DFT results

When VCrRh6 (Fm-3m) (pair: Cr V) is calculated with PET-OMATPES, in a cluster expansion on structures that the potential relaxed and DFT didn't (remark: not scaled to DFT), the share of antisites at 1000 K by a learned potential's cluster expansion, scaled to DFT is 50 % and the ordering energy by a learned potential's cluster expansion, scaled to DFT is -5 meV per atom.